Computed values

Task: estimate the GGA-PBEsol result for the (11-20) face of RuIr in P-6m2 (6.8 Å film).
Answer: N(E) within ~0.2 eV of E_F 1.433 states/eV per atom

Q: What does r2SCAN meta-GGA give for the (110) surface of FeCoNi2 in Pmmm (4.0 Å film)?
A: The N(E) within ~0.2 eV of E_F is 0.813 states/eV per atom, the spin polarization around the Fermi energy is -58.16 % and the largest atomic spin magnetic moment is 3.058 μ_B.

Q: What does PBE+D3(BJ) give for a sheet of Hf2Te3S3 in Pm (1 layer)?
A: The N(E) within ~0.2 eV of E_F is 0.160 states/eV per atom.

Task: estimate the rev-vdW-DF2 result for the (10-10) surface of TiSe in P63/mmc (11.6 Å film).
Answer: N(E) within ~0.2 eV of E_F 0.942 states/eV per atom

Q: What does rev-vdW-DF2 give for a sheet of CoTe2 in P-3m1 (4 layers)?
A: The N(E) within ~0.2 eV of E_F is 0.551 states/eV per atom.

Task: estimate the GGA-PBE result for the (11-20) surface of silver subfluoride (Ag2F) in P-3m1 (6.1 Å film).
Answer: N(E) within ~0.2 eV of E_F 0.139 states/eV per atom

Q: What does r2SCAN meta-GGA give for the (010) face of VMoH in Cm (7.9 Å film)?
A: The N(E) within ~0.2 eV of E_F is 0.587 states/eV per atom.

Q: What does GGA-PBEsol give for the (001) surface of rock-salt ZrN in Fm-3m (13.8 Å film)?
A: The N(E) within ~0.2 eV of E_F is 0.307 states/eV per atom.

Task: estimate the r2SCAN meta-GGA result for 1T-PtSSe (remark: doubtful).
Answer: N(E) within ~0.2 eV of E_F 0.118 states/eV per atom

Q: What does DFT-LDA give for the (100) face of PdSe2 in Pa-3 (12.4 Å film)?
A: The N(E) within ~0.2 eV of E_F is 0.467 states/eV per atom.

Q: What does GGA-PBE give for the (110) face of MoGeSi in I4mm (4.6 Å film)?
A: The N(E) within ~0.2 eV of E_F is 0.714 states/eV per atom.

Task: estimate the GGA-PBE result for the (101) face of epsilon-TiH2 in I4/mmm (12.7 Å film).
Answer: N(E) within ~0.2 eV of E_F 0.544 states/eV per atom

Task: estimate the DFT-LDA result for the (001) surface of CrB-type VB in Cmcm (7.4 Å film).
Answer: N(E) within ~0.2 eV of E_F 0.434 states/eV per atom

Q: What does r2SCAN meta-GGA give for a (110) film of InSb (about 12 Å thick, with N for the outermost Sb) (remark: doubtful)?
A: The N(E) within ~0.2 eV of E_F is 0.396 states/eV per atom.

Task: estimate the GGA-PBEsol result for the (100) face of Cr3B4 in Immm (4.3 Å film) (remark: doubtful).
Answer: N(E) within ~0.2 eV of E_F 0.806 states/eV per atom

Q: What does GGA-PBE give for the (10-10) face of alpha-NiS (11.8 Å film)?
A: The N(E) within ~0.2 eV of E_F is 0.676 states/eV per atom.

Task: estimate the GGA-PBE result for a (100) film of MgW (about 12 Å thick, with In for the outermost Mg).
Answer: N(E) within ~0.2 eV of E_F 0.687 states/eV per atom

Task: estimate the GGA-PBEsol result for the (110) face of Fe2PtPd in Pmmm (6.5 Å film).
Answer: N(E) within ~0.2 eV of E_F 0.858 states/eV per atom, spin polarization around the Fermi energy -66.80 % and largest atomic spin magnetic moment 3.063 μ_B

Task: estimate the GGA-PBE result for the (111) face of L12 AuAg3 (9.6 Å film) (remark: doubtful).
Answer: N(E) within ~0.2 eV of E_F 0.236 states/eV per atom

Task: estimate the DFT-LDA result for the (11-20) face of CrFeTe2 in P-3m1 (4.0 Å film).
Answer: N(E) within ~0.2 eV of E_F 1.485 states/eV per atom, spin polarization around the Fermi energy -39.36 % and largest atomic spin magnetic moment 2.986 μ_B

Task: estimate the r2SCAN meta-GGA result for the (11-20) face of Fe3Ge2 in P-6m2 (5.9 Å film).
Answer: N(E) within ~0.2 eV of E_F 0.738 states/eV per atom, spin polarization around the Fermi energy -37.17 % and largest atomic spin magnetic moment 2.627 μ_B

Q: What does GGA-PBEsol give for PtNiGeSi in Pmm2?
A: The N(E) within ~0.2 eV of E_F is 0.235 states/eV per atom, the Fermi-surface average of v_F is 6.401 10⁵ m/s, the G_Hill is 58.74 GPa, the VRH-averaged elastic modulus E is 158.2 GPa, the Poisson's ratio (Voigt–Reuss–Hill average) is 0.346 and the polycrystalline longitudinal sound velocity is 4.822 km/s.

Task: estimate the GGA-PBEsol result for the (001) face of Au3In in Pmmn (10.3 Å film).
Answer: N(E) within ~0.2 eV of E_F 0.342 states/eV per atom

Task: estimate the GGA-PBEsol result for the (11-20) face of Ni2AsBi in P-6m2 (5.7 Å film).
Answer: N(E) within ~0.2 eV of E_F 0.768 states/eV per atom

Task: estimate the GGA-PBE result for the (110) surface of V in Im-3m (10.6 Å film).
Answer: N(E) within ~0.2 eV of E_F 1.685 states/eV per atom

Q: What does GGA-PBE give for the (111) face of fcc Sn (13.7 Å film)?
A: The N(E) within ~0.2 eV of E_F is 0.530 states/eV per atom.

Q: What does DFT-LDA give for PtSTe in P3m1?
A: The N(E) within ~0.2 eV of E_F is 0.283 states/eV per atom and the Fermi-surface average of v_F is 5.028 10⁵ m/s.

Q: What does PBE+D3(BJ) give for a nanosheet of NbSeTe in P63mc (3 layers)?
A: The N(E) within ~0.2 eV of E_F is 1.014 states/eV per atom.

Q: What does PW91 give for the (001) face of Mo2Fe in Fmmm (19.3 Å film)?
A: The N(E) within ~0.2 eV of E_F is 0.824 states/eV per atom, the spin polarization around the Fermi energy is 4.88 % and the largest atomic spin magnetic moment is 2.336 μ_B.

Q: What does GGA-PBE give for the (11-20) surface of MnFeTe2 in P-3m1 (6.2 Å film)?
A: The N(E) within ~0.2 eV of E_F is 0.957 states/eV per atom, the spin polarization around the Fermi energy is -44.54 % and the largest atomic spin magnetic moment is 3.709 μ_B.

Q: What does r2SCAN meta-GGA give for the (100) face of TiAl in P4/nmm (9.8 Å film)?
A: The N(E) within ~0.2 eV of E_F is 0.875 states/eV per atom.

Task: estimate the GGA-PBE result for the (100) face of MnP-type PtSi (5.6 Å film).
Answer: N(E) within ~0.2 eV of E_F 0.554 states/eV per atom